Simulation summary

sinoite (Si₂N₂O), N–B complex (N_O–B_Si) by PBE0 → (+/2+) thermodynamic transition level above the valence band edge 0.81 eV, (0/+) thermodynamic transition level above the valence band edge 1.27 eV, (−/0) thermodynamic transition level above the valence band edge 2.24 eV, (2−/−) thermodynamic transition level above the valence band edge 4.13 eV
diamond (C), O–As complex (O_C–As_C) by r2SCAN (remark: As_C–O_C(0) has rearranged away from the named sites) → (0/+) thermodynamic transition level above the valence band edge 1.22 eV
tetragonal ZnCu₂Sr₂O₂S₂(001) surface (No. 139), top layer a half layer of S, then Sr, from the bulk band edges by r2SCAN → CBM depth below vacuum 2.93 eV
4H-SiC (No. 186), complex of Si-site vanadium and Si-site Sc by r2SCAN → (0/+) thermodynamic transition level above the valence band edge -0.19 eV, (−/0) thermodynamic transition level above the valence band edge 1.51 eV, (2−/−) thermodynamic transition level above the valence band edge 2.47 eV